Within r2SCAN, orthorhombic V2Al [Cmcm, no. 63] (under an applied pressure of 3 GPa) is found to have a lowest zone-center optical phonon frequency (negative if imaginary) of 167.6 cm-1.
Within PBEsol, tetragonal BaFe2PAs [I4mm, no. 107] (+1.5% axial strain along [100] at fixed cross-section) is found to have a lowest zone-center optical phonon frequency (negative if imaginary) of 97.45 cm-1.
cubic ZrRuFeSn [F-43m, no. 216] (under uniaxial strain of +0.8% in the [110] direction) was studied in MACE-MPA-0 (machine-learned potential), where its lowest zone-center optical phonon frequency (negative if imaginary) equals 181.4 cm-1.
AgCuIn2Se4 [I-4] (at 4 GPa) was studied in r2SCAN, where its lowest zone-center optical phonon frequency (negative if imaginary) equals 26.99 cm-1.
InCu2Sb [R-3m] was studied in HSE06 (remark: doubtful: it relaxed to a cell whose proportions differ from the given one's by over 8%), where its lowest zone-center optical phonon frequency (negative if imaginary) equals 58.74 cm-1.
monoclinic KRbIn2As2O [Cm, no. 8] was studied in PET-MAD-S 1.6 (machine-learned potential), where its lowest zone-center optical phonon frequency (negative if imaginary) equals 68.13 cm-1.
Within optB88-vdW, antiperovskite Sc3InN [Pm-3m, no. 221] (under uniaxial strain of -1.2% in the [110] direction) is found to have a lowest zone-center optical phonon frequency (negative if imaginary) of 146.0 cm-1.
Within PET-OMat-S (machine-learned potential), tetragonal W3Si4 [I4/mmm, no. 139] (strained +1.12% in shear between [110] and [001]) is found to have a lowest zone-center optical phonon frequency (negative if imaginary) of 116.0 cm-1.
trigonal Cd3Zn3S2Se4 [P3m1, no. 156] was studied in r2SCAN+D3(BJ)-ATM, where its lowest zone-center optical phonon frequency (negative if imaginary) equals 23.96 cm-1, its direction-averaged optical dielectric constant equals 6.084 and its long-wavelength refractive index n_∞ averaged over polarisation directions equals 2.467.
hexagonal NbAl2 [P6/mmm, no. 191] was studied in r2SCAN, where its lowest zone-center optical phonon frequency (negative if imaginary) equals 112.0 cm-1.
Within r2SCAN, Ca2YS3 [P-3m1] is found to have a lowest zone-center optical phonon frequency (negative if imaginary) of 119.8 cm-1.
Within GAM, δ-Al3Ni2 [P-3m1] (+2.25% shear strain between [0001] and [11-20]) is found to have a lowest zone-center optical phonon frequency (negative if imaginary) of 205.9 cm-1.
Within HSE06, tetragonal TaRh [P4/mmm, no. 123] is found to have a lowest zone-center optical phonon frequency (negative if imaginary) of 137.7 cm-1.
tetragonal SnTe3 [P4/mmm, no. 123] was studied in WC, where its lowest zone-center optical phonon frequency (negative if imaginary) equals 39.74 cm-1.
trigonal CdSn2Se2Te [P3m1, no. 156] ((0001) biaxial strain, ε_∥ = +3%, ε_⊥ = 0) was studied in r2SCAN, where its lowest zone-center optical phonon frequency (negative if imaginary) equals 25.01 cm-1.
Within PBEsol, tetragonal In3AuAs4 [I-42m, no. 121] is found to have a lowest zone-center optical phonon frequency (negative if imaginary) of 42.06 cm-1.
Within HSE06, tetragonal In4PN2Sb [P-4m2, no. 115] is found to have a lowest zone-center optical phonon frequency (negative if imaginary) of 36.94 cm-1.
Pb4SiGe3 [P3m1] was studied in HSE06, where its lowest zone-center optical phonon frequency (negative if imaginary) equals 26.63 cm-1.
Within r2SCAN, monoclinic TiTa2Nb2 [C2/m, no. 12] is found to have a lowest zone-center optical phonon frequency (negative if imaginary) of 78.45 cm-1.
RbNaCaH4 [I4mm] was studied in BLYP, where its lowest zone-center optical phonon frequency (negative if imaginary) equals -206.8 cm-1.
hexagonal InMnO3 [P63/mmc, no. 194] (under an applied pressure of 3 GPa) was studied in PBEsol, where its lowest zone-center optical phonon frequency (negative if imaginary) equals 84.17 cm-1.
cubic In4LaY [F-43m, no. 216] was studied in WC, where its lowest zone-center optical phonon frequency (negative if imaginary) equals 34.14 cm-1.
WPt5 [P-62m] (at 4.5 GPa) was studied in HSE06, where its lowest zone-center optical phonon frequency (negative if imaginary) equals 74.05 cm-1.
Within r2SCAN+D3(BJ), trigonal ordered W0.5Mo0.5S1.5Te0.5 [P3m1, no. 156] is found to have a lowest zone-center optical phonon frequency (negative if imaginary) of 28.95 cm-1.
Within PBEsol, monoclinic Hf2W [C2/m, no. 12] is found to have a lowest zone-center optical phonon frequency (negative if imaginary) of 63.60 cm-1.
hexagonal CuCNO [P63mc, no. 186] was studied in r2SCAN+D3(BJ), where its lowest zone-center optical phonon frequency (negative if imaginary) equals -86.88 cm-1, its direction-averaged optical dielectric constant equals 3.913 and its long-wavelength refractive index n_∞ averaged over polarisation directions equals 1.978.
RbMgP3O6 [R3] was studied in MACE-MPA-0 (machine-learned potential), where its lowest zone-center optical phonon frequency (negative if imaginary) equals 77.73 cm-1.
Within PET-OMAD-S (machine-learned potential), trigonal Ru2CuAl6 [P-3m1, no. 164] is found to have a lowest zone-center optical phonon frequency (negative if imaginary) of 63.25 cm-1.
tetragonal LaTaO4 [I41/amd, no. 141] (keeping the LaVO4 lattice) was studied in PET-OMat-S (machine-learned potential), where its lowest zone-center optical phonon frequency (negative if imaginary) equals -51.75 cm-1.
Within GFN1-xTB (tight binding), rhombohedral ordered PbSe0.8Te0.2 [R-3m, no. 166] is found to have a lowest zone-center optical phonon frequency (negative if imaginary) of -53.92 cm-1.
Within PET-OMAD-S (machine-learned potential), La2AgCd3 [P-6m2] is found to have a lowest zone-center optical phonon frequency (negative if imaginary) of 54.32 cm-1.
Within PET-OMAD-S (machine-learned potential), rhombohedral Ga5N2As2Sb [R3m, no. 160] is found to have a lowest zone-center optical phonon frequency (negative if imaginary) of 35.65 cm-1.